First-principles data

Compound & Space group & System & Theory & Remark & Surface energy [J/m2] \\
\hline
CsCuCoS2 & I-4m2 & (100) surface, 3.8 Å film & r2SCAN & doubtful: it includes the strain energy of another functional's geometry & 0.42 \\
(100)-oriented BaSrCa2Sb2O surface & I4mm & 9.6 Å film & r2SCAN+rVV10 & - & 1.01 \\
(0001)-oriented Fe9PtPd2 surface & P-3m1 & 19.1 Å film & r2SCAN & doubtful: it includes the strain energy of another functional's geometry & 2.01 \\
(0001)-oriented Pt6Zn8Al surface & R-3 & 10.3 Å film & LDA & doubtful: it includes the strain energy of another functional's geometry & 1.63 \\
(10-11)-oriented Sc4Ir2Pt surface & R-3m & 11.5 Å film & r2SCAN & - & 1.77 \\
Cu2HfS2Se & C2/m & (100) surface, 9.2 Å film & vdW-DF3-opt2 & doubtful: it includes the strain energy of another functional's geometry & 0.43 \\
(11-20)-oriented Cd2SnS2Se surface & P3m1 & 5.9 Å film & PBEsol & - & 0.61 \\
SrCa2Zn2Si2 & R-3m & (11-20) surface, 6.3 Å film & PBEsol & - & 0.95 \\
(010)-oriented HfNb2MoC4 surface & C2/m & 7.9 Å film & PET-MAD-S 1.6 (machine-learned potential) & - & 3.35 \\
TiV2Ir & Ama2 & (110) surface, 9.8 Å film & HSE06 & doubtful: it includes the strain energy of another functional's geometry & 3.13 \\
(11-20)-oriented ordered ScTe0.5Se0.5 surface & P-6m2 & 5.8 Å film & PET-OMat-S (machine-learned potential) & - & 0.74 \\
(100)-oriented Ba4Sr4Ca5 surface & I4/m & 7.4 Å film & PBEsol & - & 0.41 \\
(110)-oriented OsSi2 surface & Cmce & 9.5 Å film & r2SCAN+rVV10 & - & 1.94 \\
(110)-oriented AuAlS2 surface & P2/c & 9.4 Å film & PBEsol & - & 0.72 \\
NbVMo3 & Cmcm & (001) surface, 4.4 Å film & r2SCAN+D3(BJ)-ATM & - & 3.08 \\
Ba3AuAg3 & C2/m & (001) surface, 15.9 Å film & rMS-RPBEl & doubtful: it includes the strain energy of another functional's geometry & 0.39 \\
(11-20)-oriented Ti4SiC2Sb surface & P-6m2 & 4.7 Å film & r2SCAN+SOC & doubtful: it includes the strain energy of another functional's geometry & 2.01 \\
CdZnO2 & Cmc21 & (010) surface, 12.6 Å film & HSE06 & - & 1.06 \\
(001)-oriented CaCuO2 surface & Cmcm & 3.8 Å film & r2SCAN+D3(BJ)-ATM & doubtful: it includes the strain energy of another functional's geometry & 1.28 \\
(001)-oriented TiRh surface & Cmcm & 8.5 Å film & HSE06 & doubtful: it includes the strain energy of another functional's geometry & 2.28 \\
(110)-oriented β-PtO2 surface & - & 12.7 Å film & r2SCAN & - & 1.48 \\
(11-20)-oriented ordered Ga0.6Al0.4P0.4Sb0.6 surface & R3m & 8.3 Å film & r2SCAN & - & 0.56 \\
RbCdInCl6 & P312 & (11-20) surface, 6.7 Å film & PBEsol & - & 0.14 \\
(100)-oriented TiRuAgAl surface & I-4m2 & 3.7 Å film & AM05 & doubtful: it includes the strain energy of another functional's geometry & 1.73 \\
(10-10)-oriented Pd2NiTe6 surface & P-31m & 17.9 Å film & SOGGA & doubtful: it includes the strain energy of another functional's geometry & 0.73 \\
(110)-oriented Ti3Co2Cu surface & P4/mmm & 4.2 Å film & SOGGA & doubtful: it includes the strain energy of another functional's geometry & 2.01 \\
(11-20)-oriented V2CGe surface & R3m & 8.8 Å film & HSE06 & doubtful: it includes the strain energy of another functional's geometry & 2.56 \\
(010)-oriented Cu7Zn2Ga2 surface & Imm2 & 5.4 Å film & HSE06 & doubtful: it includes the strain energy of another functional's geometry & 1.21 \\
(10-10)-oriented Ta10Ge7 surface & P-31m & 13.4 Å film & optB88-vdW & doubtful: it includes the strain energy of another functional's geometry & 1.83 \\
Cu2ZrS3 & C2/m & (100) surface, 9.1 Å film & r2SCAN+D3(BJ)-ATM & - & 0.51 \\
(0001)-oriented NiSnSb surface & R-3m & 21.1 Å film & r2SCAN+rVV10 & doubtful: it includes the strain energy of another functional's geometry & 0.59 \\
(100)-oriented VRh surface & Cmmm & 11.5 Å film & PET-OMat-S (machine-learned potential) & - & 2.60 \\